Simulation summary

According to DFT-r2SCAN, BaCaAu₃ (space group Cmcm) has an intraband plasma frequency of 3.54 eV, a vF,rms of 5.70 ×10⁵ m/s, a ρλ of 24.2 ×10⁻¹⁶ Ω m², a lowest plasma frequency ωp of 3.24 eV, a highest plasma frequency ωp in any direction of 4.03 eV and a ρλ product along the best axis of 18.4 ×10⁻¹⁶ Ω m².